First-principles data

* Ti2TaMo3 (space group P2/m): LDA V/N 15.3 Å³/atom